* tetragonal Nb5Ge3, (100) biaxial strain, ε = -0.5%: r2SCAN+D3(BJ)-ATM density of states within about 0.4 eV of the Fermi level 0.411 states/eV per atom
* TaWS2Se2 in No. 164: r2SCAN+D3(BJ) density of states within about 0.4 eV of the Fermi level 0.324 states/eV per atom, shear modulus (Hill average) 35.34 GPa, Young's modulus (Hill average) 87.77 GPa, elastic constant C11 207.5 GPa, elastic constant C12 58.56 GPa, elastic constant C13 7.45 GPa
* orthorhombic perovskite SrMoO3 in No. 74, (001) biaxial strain, ε = -1.6%: HSE03 density of states within about 0.4 eV of the Fermi level 0.318 states/eV per atom, energy relative to the unstrained cell 6.591 meV/atom, mean in-plane stress, positive in tension -5.334 GPa
* LuTi3N4 in P63/mmc: BEEF-vdW density of states within about 0.4 eV of the Fermi level 0.372 states/eV per atom
* Fe3CoNi12 in P4/mmm: vdW-DF2 density of states within about 0.4 eV of the Fermi level 1.092 states/eV per atom, spin polarisation near the Fermi level -63.94 %, largest spin moment on one atom 2.768 μB
* Cd5HgO6 in No. 12, (001) biaxial strain, ε = +1.6%: r2SCAN meta-GGA density of states within about 0.4 eV of the Fermi level 0.255 states/eV per atom, energy relative to the unstrained cell 3.973 meV/atom, mean in-plane stress, positive in tension 3.022 GPa
* Ni4V2Ge5 in No. 72: DFT (PBEsol) density of states within about 0.4 eV of the Fermi level 0.698 states/eV per atom
* VPtAl in No. 194, alternating spin-up and spin-down (0001) planes: r2SCAN meta-GGA (remark: doubtful: this method may have relaxed the cell to another structure than the given one) density of states within about 0.4 eV of the Fermi level 0.621 states/eV per atom, spin polarisation near the Fermi level -20.12 %, largest spin moment on one atom 2.059 μB, energy relative to the ferromagnetic start -180.9 meV per V atom